Computed values

SG4 gives BaAuSn in P63/mmc a formation energy of -0.7 eV/atom.
BEEF-vdW gives double perovskite PtNiLa₂O₆ (FM spin arrangement) (remark: doubtful: it includes the strain energy of another functional's geometry) a formation energy of -2.1 eV/atom.
r2SCAN+rVV10 predicts that intermetallic Pt₂RhAl₃ in P4/mmm, tetragonal (remark: doubtful: it includes the strain energy of another functional's geometry) has a formation energy of -1.0 eV/atom.
PET-OMat-S (machine-learned potential) gives the magnesium mercury sulfide MgHg₂S₃ in Cm, monoclinic a formation energy of -0.5 eV/atom.
PBEsol gives LuAl2GaN4 in Cmmm a formation energy of -1.0 eV/atom.
r2SCAN+D3(BJ) predicts that C₁₈H₁₂F₄ in P1̄, triclinic has a formation energy of -0.3 eV/atom.
r2SCAN gives CZGeS in P1, triclinic a formation energy of -0.6 eV/atom.
rMS-RPBEl predicts that the platinum gold antimonide PtAuSb₂ in P3̄m1, trigonal has a formation energy of -0.3 eV/atom.
HSE06 predicts that NbTaSrBaO₆ in F4̄3m, cubic (remark: doubtful: it includes the strain energy of another functional's geometry) has a formation energy of -2.9 eV/atom.
r2SCAN predicts that LiZrCu4 in F-43m has a formation energy of -0.1 eV/atom.
BLYP predicts that intermetallic Zr₂Co₂Cu in C2/c, monoclinic (remark: doubtful: it includes the strain energy of another functional's geometry) has a formation energy of -0.3 eV/atom.
RPA@PBEsol gives intermetallic MoIr₃ in I4/mmm, tetragonal (remark: doubtful: it includes the strain energy of another functional's geometry) a formation energy of -0.2 eV/atom.
WC predicts that Al₂In₃As₃Sb₂ in Imm2, orthorhombic (remark: doubtful: it includes the strain energy of another functional's geometry) has a formation energy of -0.2 eV/atom.
RPA@r2SCAN gives ZrTi2W in P4/mmm a formation energy of 0.1 eV/atom.
r2SCAN predicts that intermetallic MgY₂Zn₂Cd₂ in P1̄, triclinic (P1̄ ordering, 43% unlike pairs) has a formation energy of -0.3 eV/atom.
PET-OMat-S (machine-learned potential) predicts that Pt8Ni in I4/mmm has a formation energy of 0.0 eV/atom.
HSE06 gives the iron tin silicide Fe₅Sn₄Si in P4/mmm, tetragonal (remark: doubtful: it includes the strain energy of another functional's geometry) a formation energy of 0.6 eV/atom.
MACE-MPA-0 (machine-learned potential) predicts that intermetallic RhCo₂ in Fd3̄m, cubic has a formation energy of 0.1 eV/atom.
SevenNet-0 (machine-learned potential) predicts that the nickel aluminum silicide Ni₁₂AlSi₃ in P4/mmm, tetragonal has a formation energy of -0.5 eV/atom.
PBEsol predicts that SiPd₂ in I4/mmm, tetragonal has a formation energy of -0.6 eV/atom. Experimentally, SiPd2 (P-62m) has a formation enthalpy of -240 kJ/mol (298 K).
PBEsol predicts that SnTiCa₂PN₃ in Pm, monoclinic has a formation energy of -0.8 eV/atom.
PBEsol gives intermetallic MoAgPt in Cmmm, orthorhombic a formation energy of 0.1 eV/atom.
r2SCAN predicts that Ge3Si2C in P3m1 has a formation energy of 0.4 eV/atom.
PET-MAD-S 1.6 (machine-learned potential) gives Cu2CdTiSe2Te2 in Fmm2 a formation energy of -0.6 eV/atom.